Calculated properties

Q: What does DFT (PBE) give for CsCl-type CsBr (space group Pm-3m, #221)?
A: The rigidity modulus μ of the isotropic aggregate is 6.57 GPa, the E_iso is 16.7 GPa, the orientation-averaged Poisson's ratio is 0.273, the elastic stiffness c11 is 26.8 GPa, the elastic stiffness c12 is 5.0 GPa and the elastic stiffness c13 is 5.0 GPa.
In experiments on it, the shear modulus is 8.85 GPa (CsCl structure, polycrystal, 298 K, Voigt-Reuss-Hill average of single-crystal constants, from single-crystal elastic constants), the Young's modulus is 23 GPa (cubic, 293 K, polycrystal average from single-crystal data), the Poisson's ratio is 0.259 (CsCl structure, 300 K, Hill average of single-crystal constants, ultrasonic pulse), the C11 is 30.63 GPa (CsCl type, single crystal, 298 K) and the C12 is 8.07 GPa (CsCl type, single crystal, 298 K).